- Zr2Ru12Si7 (P-6): r2SCAN lattice parameter a 9.445 Å, unit cell dimension c 3.887 Å
- Ge7C (R3m), ε_biaxial = -1.6%, strain plane (111): PBEsol lattice parameter a 7.532 Å, unit cell dimension c 9.451 Å
- Bi2Ge3O9 (P6_3/m), Bi-site As, 1 out of 4: r²SCAN+D3(BJ) lattice parameter a 6.989 Å, mean distance between the dopant and its 3 nearest neighbours 1.813 Å, atomic volume change ΔΩ/Ω0 -0.113 %
- Sc2PdCu (P4/mmm): r2SCAN lattice parameter a 3.264 Å, unit cell dimension c 6.543 Å, density ρ 6.191 g/cc, mean NN distance 2.823 Å, shortest interatomic distance 2.817 Å
- NaIrPb2O6 (R3): r2SCAN lattice parameter a 5.671 Å, unit cell dimension c 14.64 Å
- W2Cr (Cmcm): r2SCAN lattice parameter a 3.078 Å, length of lattice vector b 12.97 Å, unit cell dimension c 4.360 Å, density ρ 16.02 g/cc, mean NN distance 2.608 Å, shortest interatomic distance 2.585 Å
- Ag2HgGeS2Te2 (C2): PBEsol lattice parameter a 13.14 Å, length of lattice vector b 5.929 Å, unit cell dimension c 5.960 Å, density ρ 6.390 g/cc, mean NN distance 2.451 Å, β angle of the conventional unit cell 115.2 degrees
- Ta2VFe (P4/mmm), Pt substituting for Fe, 1 in 8: r2SCAN (remark: doubtful) lattice parameter a 3.110 Å, unit cell dimension c 6.250 Å, mean distance between the dopant and its 8 nearest neighbours 2.742 Å, atomic volume change ΔΩ/Ω0 0.844 %
- Cs2TlCl5 (I4mm): HSE06 lattice parameter a 7.927 Å, unit cell dimension c 9.874 Å, density ρ 3.466 g/cc, mean NN distance 2.803 Å, shortest interatomic distance 2.456 Å
- fergusonite lutetium niobate (C2/c), O-site P (3-fold site), 1 out of 16: HSE06 lattice parameter a 7.142 Å, length of lattice vector b 11.17 Å, unit cell dimension c 5.146 Å, mean distance between the dopant and the closest atom 2.397 Å, atomic volume change ΔΩ/Ω0 5.398 %
- HfMoN2 (P-6m2), Mo-site vanadium, 25% V-doped: r2SCAN lattice parameter a 3.127 Å, unit cell dimension c 10.25 Å, mean distance between the dopant and its 6 nearest neighbours 2.160 Å, atomic volume change ΔΩ/Ω0 -1.696 %
- Hf3Co2Zn3 (P31m): r2SCAN lattice parameter a 6.770 Å, unit cell dimension c 3.229 Å
- VMnIr2 (P4/mmm), Ir-site Rh, 1 out of 16: r2SCAN (remark: doubtful) lattice parameter a 3.868 Å, unit cell dimension c 3.631 Å, mean distance between the dopant and its 12 nearest neighbours 2.682 Å, atomic volume change ΔΩ/Ω0 0.011 %
- Nb3W (R-3m): r2SCAN lattice parameter a 9.219 Å, unit cell dimension c 2.829 Å
- ZrNi2Sn (P63/mmc): r2SCAN lattice parameter a 4.246 Å, unit cell dimension c 8.115 Å, density ρ 8.578 g/cc, mean NN distance 2.611 Å, shortest interatomic distance 2.560 Å [measured: ZrNi2Sn (MnCu2Al type (Heusler), Fm-3m): density = 8.82 g/cm³ (X-ray density, X-ray powder diffraction)]
- TiTaCo6 (Pmm2): r2SCAN (remark: doubtful) lattice parameter a 4.174 Å, length of lattice vector b 4.942 Å, unit cell dimension c 4.681 Å, density ρ 10.02 g/cc, mean NN distance 2.425 Å, average distance between Ta and its 12 nearest neighbours 2.617 Å